{"formula": "triclinic C₁₀HgMn₂O₁₀", "sg": "P1̄", "xc": "rVV10", "hole mass (harmonic mean over directions) [m_e]": 4.152}
{"formula": "orthorhombic Mo₂VReS₈", "sg": "Imm2", "case": "-1.2% biaxial strain parallel to (010)", "xc": "rev-vdW-DF2", "hole mass (harmonic mean over directions) [m_e]": 0.981, "energy relative to the unstrained cell [meV/atom]": 4.568, "mean in-plane stress, positive in tension [GPa]": -3.394}
{"formula": "orthorhombic PbTa₂O₆", "sg": "Pmma", "xc": "r2SCAN meta-GGA", "hole mass (harmonic mean over directions) [m_e]": 1.441}
{"formula": "trigonal Pb₃Cd₃SSe₅", "sg": "P3m1", "xc": "r2SCAN meta-GGA", "hole mass (harmonic mean over directions) [m_e]": 0.482}
{"formula": "α-Mg₂C₃", "xc": "r²SCAN+rVV10", "remark": "doubtful", "hole mass (harmonic mean over directions) [m_e]": 1.238}
{"formula": "hexagonal CsY₂TlS₄", "sg": "P6̄m2", "xc": "r2SCAN meta-GGA", "hole mass (harmonic mean over directions) [m_e]": 0.834}
{"formula": "In2CS", "sg": "P-4m2", "xc": "DFT (PBEsol)", "hole mass (harmonic mean over directions) [m_e]": 0.141, "shear modulus (Hill average) [GPa]": 37.03, "Young's modulus (Hill average) [GPa]": 97.13, "elastic constant C11 [GPa]": 157.6, "elastic constant C12 [GPa]": 31.64}
{"formula": "orthorhombic Mg₈SeTe₇", "sg": "Pmm2", "xc": "DFT (PBEsol)", "hole mass (harmonic mean over directions) [m_e]": 0.419}